Computed values

HfO<sub>2</sub>:Mg (Pca2₁, 3.12% cation-site substitution, 1.56% of O sites vacant for charge balance), (001)-oriented film at +3% epitaxial strain, biaxial, one Hf<sub>31</sub>MgO<sub>63</sub> special quasirandom structure, uniform switching through the Pbcm phase, oxygen ions passing through the cation planes | PBEsol (remark: not checked against measurements) | switching barrier 168.6 meV per formula unit | energy of the reversed state relative to the start, with the dopants left in place 0.0 meV per formula unit | spontaneous polarization (half the charge switched along c) 72.2 μC/cm²
wurtzite AlN doped with 33.3% Yb on the cation sites, zero stress, single Al<sub>32</sub>Yb<sub>16</sub>N<sub>48</sub> SQS, lowest-energy unconstrained switching path found, 48 f.u. reversed | LDA (remark: not checked against measurements) | switching barrier 48.6 meV per formula unit
wurtzite GaN with 8.33% Mg and 8.33% Ti on the cation sublattice, zero stress, single Ga<sub>40</sub>Mg<sub>4</sub>Ti<sub>4</sub>N<sub>48</sub> SQS, lowest-energy unconstrained switching path found, 48 f.u. reversed | r²SCAN (remark: not checked against measurements) | switching barrier 97.2 meV per formula unit
Pca2₁ Hf<sub>0.5</sub>Zr<sub>0.5</sub>O<sub>2</sub> with 6.25% Ce on the cation sites, uniform switching through the tetragonal structure, (111) film, ε<sub>biax</sub> = +3%, one quasirandom Hf<sub>15</sub>Zr<sub>15</sub>Ce<sub>2</sub>O<sub>64</sub> cell | PBEsol (remark: not checked against measurements; the tetragonal structure is no minimum here, so the path may pass by others) | switching barrier 15.2 meV per formula unit | energy of the reversed state relative to the start, with the dopants left in place -8.8 meV per formula unit | spontaneous polarization (half the charge switched along c) 41.2 μC/cm²
polar orthorhombic (Pca21) Hf0.5Zr0.5O2 with Zn on 3.12% of the cation sites and compensating vacancies on 1.56% of the O sites, stress-free, one quasi-random Zr16Hf15ZnO63 cell, uniform polarization reversal with the polar and spacer layers swapping roles | r²SCAN (remark: not checked against measurements; another path to the same state is lower) | switching barrier 75.3 meV per formula unit
Pca2₁ Hf<sub>0.25</sub>Zr<sub>0.75</sub>O<sub>2</sub> with 6.25% Ce on the cation sites, zero stress, single Zr<sub>23</sub>Hf<sub>7</sub>Ce<sub>2</sub>O<sub>64</sub> SQS, lowest-energy unconstrained switching path found, 32 f.u. reversed | LDA (remark: not checked against measurements; its saddle is one of uniform reversal) | switching barrier 31.9 meV per formula unit
Nb-doped polar orthorhombic (Pca2_1) Hf<sub>0.5</sub>Zr<sub>0.5</sub>O<sub>2</sub> with Nb on 12.5% of the cation sites and compensating vacancies on 3.12% of the cation sites, zero external stress, single Zr<sub>14</sub>Hf<sub>13</sub>Nb<sub>4</sub>O<sub>64</sub> SQS cell, concerted ferroelectric switching via tetragonal geometry | r²SCAN+rVV10 (remark: not checked against measurements; the tetragonal structure is no minimum here, so the path may pass by others) | switching barrier 57.0 meV per formula unit | energy of the reversed state relative to the start, with the dopants left in place 5.4 meV per formula unit | spontaneous polarization (half the charge switched along c) 55.2 μC/cm²
polar orthorhombic (Pca21) HfO2 with Ca on 3.12% of the cation sites and compensating vacancies on 1.56% of the O sites, (001) film at 0% biaxial strain, one quasi-random Hf31CaO63 cell, lowest unconstrained path found for polarization reversal in 32 formula units | HSE06 on r²SCAN+rVV10 geometries (remark: not checked against measurements; the path passes a structure below both polar states) | switching barrier 37.0 meV per formula unit
wurtzite AlN doped with 16.7% Lu on the cation sites, (0001) film, in-plane biaxial strain -1%, a single quasi-random Al<sub>40</sub>Lu<sub>8</sub>N<sub>48</sub> configuration, best (lowest) unconstrained path found for reversing P in 48 f.u. | r²SCAN+rVV10 (remark: not checked against measurements) | switching barrier 74.8 meV per formula unit
wurtzite GaN doped with 16.7% La on the cation sites, (0001) film, in-plane biaxial strain +3%, a single quasi-random Ga<sub>40</sub>La<sub>8</sub>N<sub>48</sub> configuration, best (lowest) unconstrained path found for reversing P in 48 f.u. | r²SCAN (remark: not checked against measurements) | switching barrier 54.6 meV per formula unit
polar orthorhombic HfO<sub>2</sub> whose cation sites are 6.25% Y and 3.12% Ti, with 1.56% of the O sites vacant to compensate, zero stress, single Hf<sub>29</sub>Y<sub>2</sub>TiO<sub>63</sub> SQS, lowest-energy unconstrained switching path found, 32 f.u. reversed | r²SCAN+rVV10 (remark: not checked against measurements) | switching barrier 37.2 meV per formula unit
polar orthorhombic (Pca21) Hf0.5Zr0.5O2 with Ca on 3.12% of the cation sites and compensating vacancies on 1.56% of the O sites, (111) film at -2% biaxial strain, one quasi-random Zr16Hf15CaO63 cell, uniform polarization reversal through the tetragonal structure | LDA (remark: not checked against measurements; the tetragonal structure is distorted) | switching barrier 44.5 meV per formula unit | energy of the reversed state relative to the start, with the dopants left in place 23.3 meV per formula unit | spontaneous polarization (half the charge switched along c) 54.1 μC/cm²
HfO<sub>2</sub> (Pca2₁), coherent (nucleation-free) switching through Pbcm, oxygen shifting across the cation planes, (011) film, +1% biaxial strain | HSE06 on r²SCAN+rVV10 geometries (remark: not checked against measurements) | switching barrier 201.9 meV per formula unit
wurtzite AlN with 6.25% Zn and 2.08% W on the cation sublattice, zero stress, single Al<sub>44</sub>Zn<sub>3</sub>WN<sub>48</sub> SQS, lowest-energy unconstrained switching path found, 48 f.u. reversed | PBEsol (remark: not checked against measurements) | switching barrier 76.3 meV per formula unit
wurtzite AlN with 33.3% Zn and 16.7% V on the cation sublattice, σ = 0, Al<sub>24</sub>Zn<sub>16</sub>V<sub>8</sub>N<sub>48</sub> SQS (one configuration), homogeneous P reversal, wurtzite → h-BN-like → inverted wurtzite | PBEsol (remark: not checked against measurements) | switching barrier 151.6 meV per formula unit | energy of the reversed state relative to the start, with the dopants left in place 2.5 meV per formula unit | spontaneous polarization (half the charge switched along c) 133.1 μC/cm²
Pca2₁ Hf<sub>0.5</sub>Zr<sub>0.5</sub>O<sub>2</sub> with 6.25% Ce on the cation sites, zero external stress, single Hf<sub>15</sub>Zr<sub>15</sub>Ce<sub>2</sub>O<sub>64</sub> SQS cell, concerted ferroelectric switching via tetragonal geometry | HSE06 on r²SCAN+rVV10 geometries (remark: not checked against measurements) | switching barrier 48.9 meV per formula unit